Simulation summary

Zn0.75Cd0.25S0.5Te0.5/Hg0.5Zn0.5S0.3125Se0.6875 (substrate: InP(110)) / HSE06 + SOC / Ec(Hg0.5Zn0.5S0.3125Se0.6875) - Ec(Zn0.75Cd0.25S0.5Te0.5) -1.06 eV / Ev(Zn0.75Cd0.25S0.5Te0.5) - Ev(Hg0.5Zn0.5S0.3125Se0.6875) 0.180 eV / theoretical band gap of Zn0.75Cd0.25S0.5Te0.5 1.81 eV / theoretical band gap of Hg0.5Zn0.5S0.3125Se0.6875 0.935 eV